{"compound": "ZrBr₄", "space_group": "P2/c, monoclinic", "system": "+1.5% (001) biaxial strain", "method": "PET-OMat-S+D3(BJ) (machine-learned potential)", "V/N [A^3/atom]": 33.2}